Calculated properties

Q: What does r²SCAN give for cleavage through a sheet of interstitial B in the (111) plane of aluminum (Al) in Fm$\bar{3}$m (3.63 B per nm² or 1 per 4 primitive cells of the plane, neutral cell, cut between atomic planes 2.30 Å apart, with B in the crystal before cleaving)?
A: The B Bader charge is -3.61 e and the shortest B-Al interatomic distance is 2.122 Å.

Q: What does r²SCAN molecular dynamics give for a recoiling Ga atom in InGaAs2 (CuAu-ordered zinc blende structure, bonded to 4 As, 144-atom cell at 0 K, kicked about 3° off [001], 55° from pointing at a bonded neighbour, on a line that passes 1.9 Å from the As atom 4.6 Å ahead, one trajectory after a recoil of 14.3 eV)?
A: The PKA kinetic energy at t = 58.21 fs is 7.58 eV, the PKA kinetic energy at t = 88.92 fs is 1.42 eV, the PKA kinetic energy at t = 128.84 fs is 0.04 eV, the PKA kinetic energy at t = 198.32 fs is 0.05 eV, the PKA kinetic energy at t = 295.82 fs is 0.74 eV and the PKA kinetic energy at t = 434.85 fs is 0.06 eV.

Q: What does rev-vdW-DF2 give for SiH3SiH2SiH2 adsorbed on Ni/Si-terminated NiSi(111) precovered with 8.6 CO per nm² (1.16 nm² cell) (remark: this method missed its lab check on clean surfaces; the surface itself rearranges; the layer rearranges into a higher form than its reference, and a lower one may exist)?
A: The E$_f$ (vs. SiH$_4$(g), H$_2$(g)) is -0.42 eV and the adsorption energy penalty vs. the clean surface (positive = weaker binding) is 0.63 eV.

Task: estimate the r²SCAN result for interstitial tantalum (Ta$_\text{i}$) diffusion in vanadium nitride (VN) in P$\bar{6}$m2.
Answer: Bader charge of Ta in the lowest-energy configuration 1.95 e, Ta magnetic moment in the lowest-energy configuration 0 μ_B, ground-state relaxation volume 24.5 Å^3, minimum Ta-N distance in the ground state 2.08 Å and minimum Ta-V distance in the ground state 2.68 Å

Task: estimate the PBEsol ΔSCF on r²SCAN+rVV10 geometries result for a C atom (in C5H14InO; bonded to 3 H and In; one of 2 alike) of reacted InMe2(OiPr) (turned into C5H14InO (with H from the slab, on O)) on (101)-oriented α-cristobalite SiO$_2$ with a single-silanol surface concentration of 4.9 × 10¹⁴ cm⁻² (coverage 0.61 per nm²) (remark: not checked against measurements; other products may be lower).
Answer: core-level C 1s binding-energy shift (relative to C bonded to 3 H and In in gaseous InMe2(OiPr)) -0.31 eV

Task: estimate the r²SCAN+rVV10 result for a single Ta-for-W substitution in a freestanding 2H-WS$_2$ monolayer strained in plane to ε$_{xx}$ = ε$_{yy}$ = +2% (remark: such values missed their lab check).
Answer: ε(+/0) − E$_v$ -0.28 eV, E$_c$ − ε(+/0) 1.75 eV, defect level ε(+1/0) with respect to the vacuum level -6.09 eV, ε(0/-) − E$_v$ 0.51 eV, E$_c$ − ε(0/-) 0.96 eV and defect level ε(0/-1) with respect to the vacuum level -5.30 eV

Q: What does rev-vdW-DF2 give for N diffusion into the Si/Ti-terminated TiSi(210) surface (axes b < c < a, the most weakly bound atom of an adsorbed layer of 10.3 N atoms/nm² (10 per cell), with the others left on the surface, from its most stable site up to 2.15 Å deep to that 2.15 to 4.3 Å deep) (remark: not checked against measurements; the layer reconstructs the surface, and other reconstructions may be lower)?
A: The ZPE-uncorrected overall barrier is 1.81 eV, the ZPE correction to E$_a$ is -0.02 eV and the rate prefactor ν at 300 °C is 7.1e+12 s⁻¹.

Task: estimate the HSE result for Pt$_\text{Cd}$ in hexagonal cadmium selenide (with the pure elements as reservoirs) (remark: a hybrid suits this metal reservoir poorly; not checked against measurements).
Answer: midgap formation energy 2.58 eV, most stable charge state with the Fermi level at midgap 0.00 e, E$_f$(q = +1, E$_F$ = E$_{VBM}$) 2.03 eV, E$_f$(q = 0, E$_F$ = E$_{VBM}$) 2.58 eV and E$_f$(q = -1, E$_F$ = E$_{VBM}$) 4.02 eV

Task: estimate the LC-ωPBE-D3(BJ)/SMD//B3LYP-D4 result for F⁻-induced rupture of the Si–Si bond in the model silicon cluster SiH$_2$(OH)-SiH$_3$ in water with NH$_4$⁺ present (3 further explicit waters, etchant at 1 mol/L, its parts already together, an alternative to the lowest path found, associative path) (remark: this method missed its lab check).
Answer: activation free energy at 25 °C (largest rise from the reactants or any earlier minimum) 83.5 kJ/mol

Task: estimate the HISS result for O interstitial near the amorphous Al$_2$O$_3$/amorphous SiO$_2$ interface (0.1 Å into the amorphous SiO2 from interface 2, bonded to 1 Al + 1 O at charge +1, bonded to 3 Al at charge -2) (remark: one site in one model; the same calculation in HSE06 missed its lab check).
Answer: effective correlation energy U (negative for negative-U behavior), charge state -1 -1.09 eV

Q: What does HISS give for the (F$_\text{i}$–P$_\text{N}$) defect complex in gallium nitride (GaN) (net spin 0 μB at charge +3 and 1 μB at charge +2, in a metastable form at charge +2) (remark: it has rearranged away from the named sites; one charge is never the lowest (negative U))?
A: The offset ΔQ of the potential energy curve minima for charge states +3 and +2 is 4.03 amu^½ Å and the largest atomic displacement between the +3 and +2 charge states is 0.26 Å.

Q: What does rev-vdW-DF2 give for an ordered monolayer of the phosphonic acid C12H11O3P (R-PO(OH)2 → RPO3H* + H*, R = biphenyl-4-yl, H* on a surface anion) on adsorbate-free AlN(10$\bar{1}$0) (4.32 molecules per nm², 2 per cell) (remark: this kind of calculation missed its lab check; protons moved, so the layer isn't quite the equation's product; the molecules pull a cation off the surface, and may etch it)?
A: The z$_{max}$(molecules) − z$_{max}$(uncoated surface), excluding H atoms is 11.2 Å.

Q: What does HSE give for O interstitial near the amorphous HfO$_2$/amorphous InGa$_3$Zn$_2$O$_8$ interface (2.5 Å into the amorphous HfO2 from interface 1, bonded to 2 Hf + 1 O at charge +2, bonded to 3 Hf + 1 Zn at charge -2) (remark: one site in one model; a metastable level; includes a wider rearrangement of the stack; the defect moves or rebonds away from this site; this method missed its lab check)?
A: The (-1/-2) charge transition level above the a-InGa$_3$Zn$_2$O$_8$ VBM is 2.03 eV, the E$_{CBM}$(a-InGa$_3$Zn$_2$O$_8$) − ε(-1/-2) is 0.83 eV, the (-1/-2) charge transition level above the a-HfO$_2$ VBM is 1.49 eV and the E$_{CBM}$(a-HfO$_2$) − ε(-1/-2) is 4.07 eV.

Q: What does optB88-vdW//rev-vdW-DF2 give for Co/Si-terminated CoSi$_2$(110) with adsorbed CH$_2$C(CH$_2$)NCCH$_2$ (remark: the same calculation in rev-vdW-DF2 missed its lab check)?
A: The ΔE$_{form}$ with CH$_4$, NH$_3$ and H$_2$ gases as the energy reference is 4.96 eV.

Task: estimate the ωB97M-V/SMD//B3LYP-D4 result for the second saddle point on the pathway for aqueous-phase Si–N cleavage by H$_3$PO$_4$ in a Si(OH)$_3$–NH$_2$ cluster representing silicon nitride (6 further explicit waters, etchant at 1 mol/L, associative path; at this point: Si-N breaks).
Answer: Si-N Wiberg bond order (bond to the leaving group) 0.17, IAO partial charge of the central Si 1.90 e and IAO partial charge of the leaving nitrogen atom -0.82 e

Task: estimate the r²SCAN with half a core hole result for an O atom (neighbours Zn at 1.98 Å (which has 4 O), Zn at 2.00 Å (5 O), Zn at 2.08 Å (4 O), In at 2.18 Å (5 O); 2.71 Å from the defect) at an O vacancy (charge +2; the missing O was bonded to 2 In and 1 Zn; nearest metals Zn at 2.3 Å, In at 2.3 Å, In at 2.8 Å, In at 3.1 Å and In at 3.2 Å) in amorphous multicomponent oxide with In, Ga and Zn cations in a mole ratio of 2:1:3 (1 eV broadening, energy scale calibrated to ZnO's measured peak) (remark: not checked against measurements; a learned potential made the glass).
Answer: peak absorption cross section at the oxygen K edge (1st peak out of 4) 1.05 Mb, X-ray absorption cross-section σ at the 2nd of 4 O K-edge peaks 1.04 Mb, maximum cross-section of the 3rd of 4 peaks in the O K-edge absorption spectrum 0.74 Mb and absolute height of the 4th of 4 oxygen K-edge XAS peaks 0.57 Mb